## polar AbA BcB configuration of parallel bilayer WS$_{2}$, at +1% biaxial strain, sites lettered from the bottom, anions in capitals
DFT (LDA) results
remark: not checked against measurements
interlayer gap Δz between the interfacial atomic planes: 2.917 Å
ΔV (top vacuum − bottom vacuum): -85.1 mV
interlayer C-mode frequency (rigid-layer approximation): 19.9 1/cm
rigid-layer breathing mode frequency: 30.1 1/cm
K-point splitting of the top two valence bands: 97 meV
electrostatic potential offset Δφ of the upper layer relative to the lower (averaged over atomic positions): -84.0 mV

## polar AbA BcB configuration of parallel bilayer MoS$_{2}$, under a vertical pressure of 4 GPa, sites lettered from the bottom, anions in capitals
r²SCAN+rVV10 results
remark: not checked against measurements
interlayer gap Δz between the interfacial atomic planes: 2.773 Å
ΔV (top vacuum − bottom vacuum): -104.4 mV
interlayer C-mode frequency (rigid-layer approximation): 32.8 1/cm
rigid-layer breathing mode frequency: 57.7 1/cm
K-point splitting of the top two valence bands: 115 meV
electrostatic potential offset Δφ of the upper layer relative to the lower (averaged over atomic positions): -101.5 mV

## a bilayer of α-In2Se3 (fourfold side up) on α-In2Se3 (fourfold side down) in AbBcA BcAaB stacking, sites lettered from the bottom, anions in capitals
r²SCAN+rVV10 results
remark: not checked against measurements
interlayer gap Δz between the interfacial atomic planes: 3.035 Å
interlayer C-mode frequency (rigid-layer approximation): 13.0 1/cm
rigid-layer breathing mode frequency: 20.4 1/cm

## R-type H-MoTe$_{2}$ homobilayer with AbA BcB registry, at -1% biaxial strain, sites lettered from the bottom, anions in capitals
DFT (LDA) results
remark: not checked against measurements
interlayer gap Δz between the interfacial atomic planes: 3.359 Å
ΔV (top vacuum − bottom vacuum): -62.6 mV
interlayer C-mode frequency (rigid-layer approximation): 17.7 1/cm
rigid-layer breathing mode frequency: 24.9 1/cm
K-point splitting of the top two valence bands: 76 meV
electrostatic potential offset Δφ of the upper layer relative to the lower (averaged over atomic positions): -57.6 mV

## AbC/AcB structure of antiparallel (AP) bilayer PtSe$_{2}$, sites lettered from the bottom, anions in capitals
r²SCAN+rVV10 results
interlayer gap Δz between the interfacial atomic planes: 2.977 Å
interlayer C-mode frequency (rigid-layer approximation): 16.5 1/cm
rigid-layer breathing mode frequency: 25.1 1/cm

## parallel bilayer of PtS2 on H-MoTe2 in AbA BcA stacking, sites lettered from the bottom, anions in capitals, strained to a common lattice
DFT (LDA) results
remark: not checked against measurements
interlayer gap Δz between the interfacial atomic planes: 2.840 Å
ΔV (top vacuum − bottom vacuum): -534.3 mV
interlayer C-mode frequency (rigid-layer approximation): 25.5 1/cm
rigid-layer breathing mode frequency: 31.2 1/cm

## AbA-BaB-stacked bilayer of Janus H-WSTe (Te-W-S, bottom to top) on MoSe$_{2}$, sites lettered from the bottom, anions in capitals, strained to a common lattice
DFT (LDA) results
remark: not checked against measurements
interlayer gap Δz between the interfacial atomic planes: 3.180 Å
ΔV (top vacuum − bottom vacuum): -1179.7 mV
interlayer C-mode frequency (rigid-layer approximation): 21.7 1/cm
rigid-layer breathing mode frequency: 30.6 1/cm

## AbC/AcB structure of antiparallel (AP) bilayer SnS$_{2}$, sites lettered from the bottom, anions in capitals
optB86b-vdW results
remark: not checked against measurements; sensitive to the choice of valence shells
interlayer gap Δz between the interfacial atomic planes: 2.950 Å